Computed values

(CH<sub>3</sub>)<sub>3</sub>CNH<sub>2</sub>(ads) → CH<sub>3</sub>C(CH<sub>2</sub>)(CH<sub>3</sub>)NH<sub>2</sub>(ads) + H(ads) on Mo(110) at an O precoverage of 10.7 nm⁻², surface cell area 1.12 nm² by harmonic transition-state theory on r2SCAN+rVV10//rev-vdW-DF2 (remark: the same calculation in rev-vdW-DF2 missed its lab check on clean surfaces' barriers; the layer has a lower arrangement that the search missed; the layer rearranges into a higher form than its reference, and a lower one may exist; any barrier to entering the layer is left out; may be too fast, as any rise to the separated fragments isn't counted) => log10 of the probability of reaction per impinging gas molecule at 300 °C, provided the layer does not block it -0.3
Ir(acac)(CO)<sub>2</sub>* → Ir(CO)<sub>2</sub>* + acac* on Ir(211) with 5.5 H per nm² preadsorbed, 1.82 nm² cell, acac: acetylacetonate by harmonic transition-state theory on rev-vdW-DF2 (remark: this method missed its lab check on clean surfaces' barriers; may be too fast, as any rise to the separated fragments isn't counted) => log10 of the probability of reaction per impinging gas molecule at 300 °C, provided the layer does not block it 0.0
reaction Rh(acac)(cod)* → Rh(acac)* + cod* on Rh(111) precovered with 11.4 Al per nm², 1.57 nm² cell, acac: acetylacetonate, cod: 1,5-cyclooctadiene by harmonic transition-state theory on RPBE//rev-vdW-DF2 (remark: the layer has a lower arrangement that the search missed; the barrier may be far too high, as the path may not begin at the reactant's lowest pose; the saddle has no imaginary mode on a rigid slab; the surface itself rearranges; the search may have missed a lower arrangement of the layer; may be too fast, as any rise to the separated fragments isn't counted) => log10 of the fraction of gas-phase collisions with the surface that lead to reaction at 300 °C 0.0
reaction Ru(CH2CHCH2)2(cod)* → Ru(CH2CHCH2)(CH2CHCH)(cod)* + H* on Ru(0001) precovered with 10.1 H per nm², 1.59 nm² cell, cod: 1,5-cyclooctadiene by harmonic transition-state theory on rev-vdW-DF2 (remark: this method missed its lab check on clean surfaces' barriers; the search may have missed a lower arrangement of the layer; the barrier may be too low, as DFT didn't follow the whole path; any barrier to entering the layer is left out; may be too fast, as any rise to the separated fragments isn't counted) => log10 of the probability of reaction per impinging gas molecule at 300 °C, provided the layer does not block it 0.0